DFT results

Calculations on a 2D slab of Se4SnZr with r²SCAN yield a density of states within about 0.2 eV of the Fermi level of 0.150 states/eV per atom.
With r2SCAN+rVV10, we obtain for TiMo3Al2C2 in P3m1 (+2% uniaxial strain along [0001]) (remark: doubtful: the k-mesh, or the interpolation on it, may be too coarse) a density of states within about 0.2 eV of the Fermi level of 0.374 states/eV per atom.
Calculations on GePtSiTi in Pmn2_1, orthorhombic (+3% [100] uniaxial strain, lateral dimensions fixed) with PBEsol (remark: doubtful: the average over energy may be far from the value at the Fermi level itself, and can even change the other way) yield a density of states within about 0.2 eV of the Fermi level of 0.410 states/eV per atom.
Calculations on PdCoOS in R3m (-1.2% uniaxial strain along [0001]) with AM05 (remark: doubtful) yield a density of states within about 0.2 eV of the Fermi level of 0.407 states/eV per atom.
With PBE+D3(BJ), we obtain for BiIn2Sb in P4mm, tetragonal (+2.25% uniaxial strain parallel to [100]) a density of states within about 0.2 eV of the Fermi level of 0.297 states/eV per atom, a mean Fermi velocity of 6.338 10⁵ m/s, an energy relative to the unstrained cell of 2.328 meV/atom and a uniaxial stress, positive in tension of 1.056 GPa.
Calculations on Ge2PbSi in R3m, rhombohedral (-3% equibiaxial strain in (11-20)) with PBEsol yield a density of states within about 0.2 eV of the Fermi level of 0.131 states/eV per atom.
With PBEsol, we obtain for CuInPd in P3m1, trigonal (same cell size and shape as NiCuIn) a density of states within about 0.2 eV of the Fermi level of 0.318 states/eV per atom.
With PBEsol, we obtain for nickel monoaluminide in R-3m, rhombohedral (+1.6% uniaxial strain parallel to [1-100]) a density of states within about 0.2 eV of the Fermi level of 0.391 states/eV per atom, a mean Fermi velocity of 6.458 10⁵ m/s, an energy relative to the unstrained cell of 1.309 meV/atom and a uniaxial stress, positive in tension of 2.427 GPa.